compound & symmetry & method & result \\
\hline
Tl3InBr6 & P42/m & r²SCAN+rVV10 & nearest neighbours (In–Br) 2.68 Å; nearest neighbours (Tl–Br) 3.28 Å \\
hexagonal AlMg2Pt & P63/mmc, hexagonal & r2SCAN & nearest neighbours (Pt–Al) 2.51 Å; nearest neighbours (Mg–Pt) 2.86 Å \\
monoclinic Cl4PuSr & C2/c, monoclinic & r²SCAN+U & nearest neighbours (Pu–Cl) 2.93 Å; nearest neighbours (Sr–Cl) 3.00 Å \\
orthorhombic Cl2H2Si & Fdd2, orthorhombic & r²SCAN+rVV10 & nearest neighbours (Si–H) 1.47 Å; nearest neighbours (Si–Cl) 2.05 Å \\
Ag2AuSnSe4 & I-42m & r²SCAN+rVV10 & nearest neighbours (Au–Se) 2.57 Å; nearest neighbours (Sn–Se) 2.57 Å; nearest neighbours (Ag–Se) 2.59 Å \\
C16H16Cl2O2Sn & Cc & r²SCAN+rVV10 & nearest neighbours (H–C) 1.08 Å; nearest neighbours (C–O) 1.25 Å; nearest neighbours (C–C) 1.39 Å; nearest neighbours (C–Cl) 1.77 Å; nearest neighbours (Sn–C) 2.13 Å \\
PbSn2Br6 & R-3m & r²SCAN+rVV10 & nearest neighbours (Sn–Br) 3.00 Å; nearest neighbours (Pb–Br) 3.03 Å \\
NbPd2Pt & Pmmn & r2SCAN & nearest neighbours (Nb–Pt) 2.72 Å; nearest neighbours (Pd–Pd) 2.75 Å \\
monoclinic Ba2Cu3F14Sr & C2/c, monoclinic & r2SCAN & nearest neighbours (Cu–F) 1.86 Å; nearest neighbours (Sr–F) 2.40 Å; nearest neighbours (Ba–F) 2.67 Å \\
monoclinic AsBrCs4 & C2/c, monoclinic & r²SCAN+rVV10 & nearest neighbours (Cs–As) 3.63 Å; nearest neighbours (Cs–Br) 3.64 Å \\
monoclinic Cs2K2NaO6Re & C2/m, monoclinic & r2SCAN & nearest neighbours (Re–O) 1.87 Å; nearest neighbours (Na–O) 2.41 Å; nearest neighbours (K–O) 2.63 Å; nearest neighbours (Cs–O) 2.82 Å \\
monoclinic O9P3Pd & Cc, monoclinic & r2SCAN & nearest neighbours (P–O) 1.48 Å; nearest neighbours (Pd–O) 1.97 Å \\
monoclinic Cl6IrZn & C2, monoclinic & r²SCAN+rVV10 & nearest neighbours (Ir–Cl) 2.32 Å; nearest neighbours (Zn–Cl) 2.43 Å \\
triclinic C17H17BrO3 & P-1, triclinic & r²SCAN+rVV10 & nearest neighbours (C–H) 1.08 Å; nearest neighbours (C–O) 1.21 Å; nearest neighbours (C–C) 1.38 Å; nearest neighbours (C–Br) 1.90 Å \\
monoclinic AlSiZr2 & P21/m, monoclinic & r2SCAN & nearest neighbours (Al–Si) 2.50 Å; nearest neighbours (Zr–Si) 2.76 Å \\
cubic CuMgPdZn & F-43m, cubic & r2SCAN & nearest neighbours (Mg–Cu) 2.64 Å; nearest neighbours (Mg–Pd) 2.64 Å; nearest neighbours (Pd–Zn) 2.64 Å \\